First-principles data

crystal	system	functional	remark	average length of the stretching bonds [angstrom]
α-cristobalite SiO2(101) with 4.9 single silanols per nm²	band of the Si-O stretch of OH bonded to Hf and Si (one mode per cell) at the reacting site after the step O-HfCl2(OH)* + H2O → O-HfCl(OH)2* + HCl (earlier: HfCl4 binds at O-H and loses Cl as HCl, then H2O replaces the grafted group's Cl with OH, releasing HCl), 1.6 nm² cell	DFT (PBEsol)	the product may have lower forms	1.680
a-InGaZnO$_{4}$ (6.9 OH/nm²)	band of the O-H stretch of hydrogen-bonded OH bonded to In and Zn (one mode per cell) at the reacting site before the step O-H* + AlMe3 → O-AlMe2* + CH4, simulation cell of 1.2 nm²	DFT (PBEsol)	one small patch, and a learned potential made the glass	0.986